Computed values

We ran r²SCAN on an oxygen interstitial adjacent to substitutional chlorine on the oxygen site in monoclinic ZrO2 (P2_1/c) (charge -1, on the O site with 3 Zr at 2.05 to 2.16 Å) and found that its q_Bader(Zr) for one atom 3.3 Å from the defect center is 2.66 e, its q_Bader(Zr) for one atom 3.8 Å from the defect center is 2.64 e, its q_Bader(O) for one atom 3.8 Å from the defect center is -1.35 e, its q_Bader(O) for one atom 3.9 Å from the defect center is -1.29 e, its q_Bader(O) for one atom 4.9 Å from the defect center is -1.34 e and its q_Bader(O) for one atom 5.6 Å from the defect center is -1.28 e.